| Formula | Theory | Remark | Result |
|---|---|---|---|
| amorphous Si78B13Ca9 oxynitride with 10% N | r2SCAN+rVV10 | a learned potential made the glass | specific heat capacity in the harmonic approximation at 500 K 0.979 J g⁻¹ K⁻¹; specific heat capacity in the harmonic approximation at 600 K 1.05 J g⁻¹ K⁻¹ |
| a-Mg23.7Al15.8Si4.4O56.1 | r2SCAN | a learned potential made the glass | ΔEf -2.954 eV per atom |
| amorphous Mg55Al33Ti7Si5 oxide | HSE06 | a learned potential made the glass | calculated Eg including tail states 4.680 eV |
| iron-cobalt-boron metallic glass (44 at.% Fe, 24 at.% Co and 32 at.% B) | r2SCAN | a learned potential made the glass | specific heat capacity in the harmonic approximation at 500 K 0.546 J g⁻¹ K⁻¹; specific heat capacity in the harmonic approximation at 600 K 0.559 J g⁻¹ K⁻¹ |
| a-Hf24.4Ba6.6La5.5O63.6 | r2SCAN | a learned potential made the glass | static relative permittivity εr 17.972 |
| amorphous As31Sb26S25Se18 | r2SCAN+rVV10 | a learned potential made the glass | mass density (ρ) 4.59 g/cm3 |
| Ni7Si3 metallic glass | r2SCAN | a learned potential made the glass | mass density (ρ) 7.54 g/cm3 |
| amorphous Hf57Al43 oxynitride with 21% N | r2SCAN+rVV10 | a learned potential made the glass | mass density (ρ) 7.44 g/cm3 |
| a-Ti19.6Ta9Nb1.9Ba1.6O67.9 | r2SCAN+rVV10 | a learned potential made the glass; this method failed its lab check; its conductivities tend to be low | Allen-Feldman thermal conductivity at 100 K 0.403 W/m-K; Allen-Feldman thermal conductivity at 150 K 0.571 W/m-K; Allen-Feldman thermal conductivity at 200 K 0.696 W/m-K; Allen-Feldman thermal conductivity at 250 K 0.787 W/m-K; Allen-Feldman thermal conductivity at 400 K 0.939 W/m-K; Allen-Feldman thermal conductivity at 500 K 0.989 W/m-K |
| a-Hf27.5Si5.4Zr2.9O50.2N14.1 | r2SCAN+rVV10 | a learned potential made the glass | electronic dielectric constant 4.62; total static dielectric constant 19.1 |
| amorphous indium-gallium-selenium-sulfur (20 at.% In, 8 at.% Ga, 6 at.% Se and 66 at.% S) | r2SCAN+rVV10 | a learned potential made the glass | mass density (ρ) 3.551 g/cm3; elastic modulus 28.225 GPa; mean coordination 3.127; avg. bond length 2.431 Å; energy of formation -0.396 eV per atom |
| amorphous germanium-silicon-arsenic-selenium (28 at.% Ge, 10 at.% Si, 10 at.% As and 52 at.% Se) | r2SCAN+rVV10 | a learned potential made the glass; this method failed its lab check; its conductivities tend to be low | Allen-Feldman thermal conductivity at 100 K 0.142 W/m-K; Allen-Feldman thermal conductivity at 150 K 0.152 W/m-K; Allen-Feldman thermal conductivity at 200 K 0.156 W/m-K; Allen-Feldman thermal conductivity at 250 K 0.158 W/m-K; Allen-Feldman thermal conductivity at 400 K 0.161 W/m-K; Allen-Feldman thermal conductivity at 500 K 0.162 W/m-K |
| a-Si35.9Mg4.9O24.3N34.9 | r2SCAN+rVV10 | a learned potential made the glass | electronic dielectric constant 3.38; total static dielectric constant 7.57 |
| amorphous Si59Al25La16 oxynitride with 27% N | r2SCAN+rVV10 | a learned potential made the glass; this method failed its lab check; its conductivities tend to be low | κ at 300 K in the Allen-Feldman model 0.874 W/m-K; thermal diffusivity κ/(ρc) at 300 K 0.434 mm²/s |
| a-Al17.6Y13.4Hf10.9O37.8N20.3 | r2SCAN+rVV10 | a learned potential made the glass | specific heat capacity in the harmonic approximation at 100 K 0.155 J g⁻¹ K⁻¹; specific heat capacity in the harmonic approximation at 150 K 0.238 J g⁻¹ K⁻¹; specific heat capacity in the harmonic approximation at 200 K 0.307 J g⁻¹ K⁻¹; specific heat capacity in the harmonic approximation at 250 K 0.360 J g⁻¹ K⁻¹; specific heat capacity in the harmonic approximation at 300 K 0.400 J g⁻¹ K⁻¹; specific heat capacity in the harmonic approximation at 400 K 0.452 J g⁻¹ K⁻¹ |
| a-Sn21.5In8.9Mg6.7O63 | r2SCAN+rVV10 | a learned potential made the glass; this method failed its lab check; its conductivities tend to be low | κ at 300 K in the Allen-Feldman model 0.841 W/m-K; thermal diffusivity κ/(ρc) at 300 K 0.335 mm²/s |